r²SCAN gives Rh4P4SeS3 (R3) a directionally averaged hole effective mass (harmonic mean) of 0.435 m_e, a median energy of optical excitations of 3.566 eV and a ΔE_mix vs. P213 RhPSe and P213 RhPS of 10.98 meV atom⁻¹.
PBEsol predicts that Sr₂HfS₄ (No. 55) has a directionally averaged hole effective mass (harmonic mean) of 0.561 m_e, a polycrystalline shear modulus in the Voigt-Reuss-Hill approximation of 31.26 GPa, an E_Hill of 79.34 GPa, an isotropic Poisson ratio (VRH) of 0.269 and a longitudinal wave speed c_L in a polycrystal of 4.565 km s⁻¹.